Calculated properties

When Sn$_{6}$PTe$_{3}$S$_{2}$ (C2/m, no. 12) is calculated with r²SCAN+rVV10, the unscreened intraband plasma energy is 3.78 eV, the lowest unscreened intraband plasma energy over electric-field directions is 3.58 eV, the lowest plasmon excitation energy is 15.53 eV, the plasmonic FOM (−Re ε/Im ε) at 633 nm is 0.06, the α$_{s}$ (opaque sample) is 38 % and the T$_{lum}$ (film thickness 10 nm) is 10 %.